Computed values

AgV2AsO8 [P-3m1, #164]; r2SCAN + SOC; VB spin splitting: 0.00 meV; valence-band spin-splitting strength αv: 0.00 eV Å; spin splitting of the conduction band: 0.00 meV; linear spin-splitting coefficient of the conduction band: 0.00 eV Å
AsSeS [P21]; r2SCAN + SOC; VB spin splitting: 69 meV; valence-band spin-splitting strength αv: 0.49 eV Å; spin splitting of the conduction band: 32 meV
K2MgH4 [I4/mmm, #139]; r2SCAN + SOC; VB spin splitting: 0.00 meV; valence-band spin-splitting strength αv: 0.00 eV Å; spin splitting of the conduction band: 0.00 meV; linear spin-splitting coefficient of the conduction band: 0.00 eV Å
CsCuTc2O8 [P-3, #147]; r2SCAN + SOC; VB spin splitting: 0.00 meV; valence-band spin-splitting strength αv: 0.00 eV Å; spin splitting of the conduction band: 0.00 meV; linear spin-splitting coefficient of the conduction band: 0.00 eV Å
Sr2ScHO3 [P4/nmm, #129]; r2SCAN + SOC; VB spin splitting: 0.00 meV; valence-band spin-splitting strength αv: 0.00 eV Å; spin splitting of the conduction band: 0.00 meV; linear spin-splitting coefficient of the conduction band: 0.00 eV Å
ScHTe [P-6m2, #187]; r2SCAN + SOC; VB spin splitting: 0.00 meV; spin splitting of the conduction band: 1 meV
arsenopyrite-type RhP2; r2SCAN + SOC; VB spin splitting: 0.00 meV; valence-band spin-splitting strength αv: 0.00 eV Å; spin splitting of the conduction band: 0.00 meV; linear spin-splitting coefficient of the conduction band: 0.00 eV Å
Na2SiN2 [Pbcn]; r2SCAN + SOC; VB spin splitting: 0.00 meV; valence-band spin-splitting strength αv: 0.00 eV Å; spin splitting of the conduction band: 0.00 meV; linear spin-splitting coefficient of the conduction band: 0.00 eV Å
Tl2TiF6 [P-3m1]; r2SCAN + SOC; VB spin splitting: 0.00 meV; valence-band spin-splitting strength αv: 0.00 eV Å; spin splitting of the conduction band: 0.00 meV; linear spin-splitting coefficient of the conduction band: 0.00 eV Å
YAcW2N6 [C2/c, #15]; r2SCAN + SOC; VB spin splitting: 0.00 meV; valence-band spin-splitting strength αv: 0.00 eV Å; spin splitting of the conduction band: 0.00 meV; linear spin-splitting coefficient of the conduction band: 0.00 eV Å
Li2Ta4O11 [R-3c]; r2SCAN + SOC; VB spin splitting: 0.00 meV; valence-band spin-splitting strength αv: 0.00 eV Å; spin splitting of the conduction band: 0.00 meV; linear spin-splitting coefficient of the conduction band: 0.00 eV Å
C11H12N6O3 [Cc]; r2SCAN + SOC; VB spin splitting: 0.00 meV; spin splitting of the conduction band: 0.00 meV
SrHf15O31 [P1, #1]; r2SCAN + SOC; VB spin splitting: 3 meV; spin splitting of the conduction band: 0.00 meV
Ba3Bi(BO3)3 [R-3, #148]; r2SCAN + SOC; VB spin splitting: 0.00 meV; valence-band spin-splitting strength αv: 0.00 eV Å; spin splitting of the conduction band: 0.00 meV; linear spin-splitting coefficient of the conduction band: 0.00 eV Å
RbScSiSe4 [P21/m, #11]; r2SCAN + SOC; VB spin splitting: 0.00 meV; valence-band spin-splitting strength αv: 0.00 eV Å; spin splitting of the conduction band: 0.00 meV; linear spin-splitting coefficient of the conduction band: 0.00 eV Å
Si [Imma, #74]; r2SCAN + SOC; VB spin splitting: 0.00 meV; valence-band spin-splitting strength αv: 0.00 eV Å; spin splitting of the conduction band: 0.00 meV; linear spin-splitting coefficient of the conduction band: 0.00 eV Å